{"compound": "orthorhombic BaCu4As2", "space_group": "Cmmm", "system": "pressurized to 15 GPa", "method": "r²SCAN", "near-Fermi-level density of states (DOS, window half-width ≈ 0.2 eV) [states/eV per atom]": 0.336}
{"compound": "tetragonal ordered BaSe0.75Te0.25", "space_group": "I4/mmm", "system": "uniaxial strain ε = -0.5% along [110]", "method": "r²SCAN", "remark": "without LO-TO splitting", "highest Γ-point phonon frequency [cm⁻¹]": 132}
{"compound": "HfSnS2Se2", "space_group": "P-3m1", "system": "-0.5% biaxial strain in the (0001) plane", "method": "DFT-LDA", "V/N [Å³ per atom]": 22.2}
{"compound": "tetragonal CdSnN2", "space_group": "I-42d", "system": "fixed CdGeN2 cell", "method": "r²SCAN", "average nearest-neighbor distance [Å]": 2.010, "average nearest-neighbor distance at the 4-coordinate Sn site [Å]": 1.971}
{"compound": "MgHg2ZnTe4", "space_group": "R3m", "method": "WC", "V/N [Å³ per atom]": 33.1}
{"compound": "monoclinic Mg3Zn3HfO8", "space_group": "C2/m", "method": "r²SCAN+D3(BJ)", "enthalpy of formation [eV atom⁻¹]": -2.48}
{"compound": "Ga3Al2P2Sb3", "space_group": "R3m", "system": "+0.5% biaxial strain in the (0001) plane", "method": "HSE", "theoretical E_gap [eV]": 0.85}
{"compound": "hexagonal AlC2", "space_group": "P6/mmm", "system": "fixed AlB2 cell", "method": "r²SCAN", "average nearest-neighbor distance [Å]": 1.945, "average nearest-neighbor distance at the 3-coordinate C site [Å]": 1.729}
{"compound": "orthorhombic Sr2MgSe3", "space_group": "Immm", "method": "GGA-PBEsol", "theoretical E_gap [eV]": 2.10}
{"compound": "B5P3NSb", "space_group": "R3m", "method": "r²SCAN+SOC", "theoretical E_gap [eV]": 0.00}
{"compound": "tetragonal Al3PAs2", "space_group": "I-4m2", "system": "biaxial ε∥ = -1%, (001) plane", "method": "M05-2X", "theoretical Eg (direct) [eV]": 4.788}
{"compound": "AlB2P3", "space_group": "P3m1", "system": "-0.75% uniaxial strain along [0001]", "method": "GGA-PBEsol", "remark": "doubtful: the gap is so narrow that the bands may be crossed or inverted", "theoretical E_gap [eV]": 0.03}
{"compound": "tetragonal AgCuPS4", "space_group": "I-4", "system": "biaxial ε∥ = -1.5%, (001) plane", "method": "PET-OMAD-S (machine-learned potential)", "E_strain [meV/atom]": 0.373, "mean in-plane stress σ∥ (positive = tensile) [GPa]": -0.136}
{"compound": "hexagonal MnNi", "space_group": "P-6m2", "method": "HSE", "remark": "not the ground state; doubtful", "near-Fermi-level density of states (DOS, window half-width ≈ 0.2 eV) [states/eV per atom]": 0.710, "avg. Fermi velocity vF [10⁵ m/s]": 6.537}
{"compound": "monoclinic PoTe3Se8", "space_group": "P2/m", "method": "r²SCAN+D3(BJ)", "maximum zone-centre phonon frequency ω_max of the modelled cell [cm⁻¹]": 221.6, "energy of mixing ΔE_mix (reference states: TeSe2 and PoSe2, both in space group R-3m) [meV/atom]": 2.075}
{"compound": "TaRhCo", "space_group": "P63/mmc", "method": "r²SCAN", "enthalpy of formation [eV atom⁻¹]": -0.32}
{"compound": "L12 Pt3Sn", "space_group": "Pm-3m", "system": "-1% biaxial strain in the (001) plane", "method": "PET-OMat-S (machine-learned potential)", "lowest zone-center optical phonon frequency (negative if imaginary) [cm⁻¹]": 79.08}
{"compound": "CaFeMnGe2", "space_group": "I-4m2", "method": "r²SCAN", "lowest zone-center optical phonon frequency (negative if imaginary) [cm⁻¹]": 98.11}
{"compound": "tetragonal BaHfN2", "space_group": "P4/nmm", "method": "WC", "enthalpy of formation [eV atom⁻¹]": -1.41}
{"compound": "YTi2InC", "space_group": "P4/mmm", "system": "on the lattice of ScTi2InC", "method": "HSE", "theoretical E_gap [eV]": 0.00}
{"compound": "β-PtAl", "method": "GGA-PBEsol", "remark": "without LO-TO splitting", "highest Γ-point phonon frequency [cm⁻¹]": 226}
{"compound": "tetragonal MoCo", "space_group": "P4/mmm", "system": "biaxial ε∥ = -1%, (001) plane", "method": "HSE", "near-Fermi-level density of states (DOS, window half-width ≈ 0.2 eV) [states/eV per atom]": 0.390, "avg. Fermi velocity vF [10⁵ m/s]": 8.752, "E_strain [meV/atom]": 4.838, "mean in-plane stress σ∥ (positive = tensile) [GPa]": -6.281}
{"compound": "trigonal Ti5W4", "space_group": "P-3m1", "system": "fixed V5W4 cell", "method": "r²SCAN+SOC", "near-Fermi-level density of states (DOS, window half-width ≈ 0.2 eV) [states/eV per atom]": 1.299}
{"compound": "HfVZn", "space_group": "P4/nmm", "method": "GGA-PBEsol", "ρ [g/cm³]": 10.04, "average nearest-neighbor distance [Å]": 2.630, "a-axis length [Å]": 3.674, "lattice parameter c [Å]": 7.224, "average nearest-neighbor distance at the 9-coordinate Zn site [Å]": 2.668}